Computed values

Cr2O5V (space group No. 14) by r2SCAN+U -> density 5.00 g/cm³, energy above competing phases 26 meV/atom
Cr4Cu8Ge7O24 (space group No. 164) by r2SCAN+U -> energy of formation -1.6 eV per atom
Ge2K2LiRbSi2 (space group No. 62), (001) slab by r2SCAN meta-GGA -> ionization potential 2.4 eV
NiO6W2 (space group No. 71) by r2SCAN+U -> density 8.25 g/cm³, energy above competing phases 117 meV/atom, states at Fermi level 0.15 per eV per atom